Computed values

In/Gd co-substituted wurtzite AlN with cation-site fractions of 4.17% In and 4.17% Gd, unstressed, disorder represented by a single Al44In2Gd2N48 quasirandom cell by DFT-r2SCAN (remark: the same calculation in r2SCAN+rVV10 missed its lab check) → piezoelectric coupling coefficient k_t^2 6.5 %
amorphous In-Ga-Zn oxide (In:Ga:Zn = 4:2:3), O atom (bonded to 3 In and 1 Zn; to 3 In without the defect; 2.54 Å from the defect) at an O vacancy holding one H (charge +1; as H on metal; the missing O was bonded to 1 In, 1 Ga and 1 Zn; nearest metals Ga at 2.0 Å, Zn at 2.0 Å, In at 2.2 Å, In at 3.2 Å and In at 3.3 Å) by DFT-r2SCAN (remark: not checked against measurements; a learned potential made the glass; includes a lasting rearrangement of the glass; without the cell's charged background, about 0.2 eV higher per unit of positive charge; with the core hole its sign may differ) → O 1s binding energy shift without final-state effects, relative to the O average in the defect-free film 0.71 eV, ΔE_B(O 1s, initial state) with respect to the same site in the defect-free cell 0.90 eV
InGaZnO4 in a low-density amorphous state at 4.75 g/cm³, O atom (bonded to 1 In, 2 Ga and 1 Zn at 1.91 to 2.25 Å), quenched, defect-free, sample ID 7 by LAK on r²SCAN geometries (remark: such values missed their lab check; a learned potential made the glass) → ¹⁷O C_Q -3.24 MHz
pseudomorphic Al0.25Ga0.75N on GaN(0001), Ga atom (bonded to 3 N at 1.88 Å; 2.0 Å from the defect's centre; 3.5 Å into the GaN from the interface at the N face (000-1) of GaN) at interstitial H (charge +1; 5.4 Å into the GaN from the interface at the N face (000-1) of GaN) in a stack by HSE06 ΔSCF (remark: atoms' shifts narrowly missed their lab check; one small model of the interface; the alloy is an ordered stand-in) → Ga 2p binding energy minus its average over interior sites of the GaN without the defect 1.13 eV
carbon-doped oxide (SiCOH) with two CH3 for every three Si (amorphous Si27C18O45H54 model), one Ne atom, at the bottleneck of one simulation cell, centered 2.07 Å from the nearest atom of the unperturbed glass, shortest guest–host contact Ne···H 2.48 Å by rev-vdW-DF2 on r²SCAN+rVV10 geometries (remark: not checked against measurements; the glass is a bond-switching model) → activation energy of permeability (peak of the lowest-barrier path across the glass, gas-phase reference) 0.07 eV, activation energy for diffusion, from the most stable site to the top of the easiest path through the glass 0.11 eV
aqueous cleavage of the P-O bond of PO(OH)2-OSi(OH)3 (a cluster model of phosphosilicate glass) by water (helped by H3PO4), 1 M etchant, 3 more waters treated explicitly, associative channel by B3LYP-D4/C-PCM (remark: this method missed its lab check) → free energy difference at 25 °C between the two points that fix the ωB97M-V barrier (upper minus lower) 93.7 kJ mol⁻¹
clean (0001) facet of Ru, reaction [C6H6N]* + Ru(PhEt)(Et-chd) → [C6H6N]Ru(PhEt)* + Et-chd (Ru(PhEt)(Et-chd) = (1-ethyl-1,4-cyclohexadiene)(ethylbenzene)ruthenium) at a full inhibitor layer of aniline (bound by aniline → C6H6N* + ½ H2; 1.9 per nm²), in-plane cell area 1.57 nm², pressure of the gas 10 Pa by transition-state theory on optB88-vdW//r²SCAN+rVV10 (remark: not checked against measurements; a spectator ligand has slipped on or left its metal; from a constrained structure, not a true saddle; the true top may be higher; with estimated vibrations) → common logarithm of the net per-site reaction rate in s⁻¹ at 150 °C, competition from other reactions ignored -3.4, common logarithm of the net per-site reaction rate in s⁻¹ at 250 °C, competition from other reactions ignored -2.8, common logarithm of the net per-site reaction rate in s⁻¹ at 350 °C, competition from other reactions ignored -2.4
RhSi (rhodium silicide) [Pnma, no. 62], V_Si–B complex, 6 Rh and 2 Si around the boron atom by DFT-r2SCAN (remark: rough, from a coarse k-mesh) → relaxation volume ΔV_rel -6.0 Å^3